DFT results

PBE predicts that half-Heusler HfNiSn (F4̄3m, no. 216) has a lowest ω_opt(Γ) (< 0 if imaginary) of 168.2 cm⁻¹.
PBEsol predicts that C₃Si₂Ti (P3m1, no. 156) (+0.75% biaxial strain in the (0001) plane) has a lowest ω_opt(Γ) (< 0 if imaginary) of 133.0 cm⁻¹, an average κ_L at room temperature of 116.5 W/mK, a 300 K lattice thermal conductivity (LTC) transverse to the c axis of 145.5 W/mK, a c-axis lattice thermal conductivity at room temperature of 58.35 W/mK and an isotopically pure lattice thermal conductivity κ_pure at room temperature, averaged over x, y and z of 131.4 W/mK.
PBEsol predicts that calcium zinc nitride (Ca₂ZnN₂) (I4/mmm, no. 139) (+1.6% biaxial strain in the (001) plane) has a lowest ω_opt(Γ) (< 0 if imaginary) of 152.8 cm⁻¹, an average κ_L at room temperature of 8.776 W/mK, a 300 K lattice thermal conductivity (LTC) transverse to the c axis of 7.219 W/mK, a c-axis lattice thermal conductivity at room temperature of 11.89 W/mK and an isotopically pure lattice thermal conductivity κ_pure at room temperature, averaged over x, y and z of 9.253 W/mK.
PBEsol gives aluminum sulfide (Al₃S₂) (R32, no. 155) a lowest ω_opt(Γ) (< 0 if imaginary) of 96.52 cm⁻¹.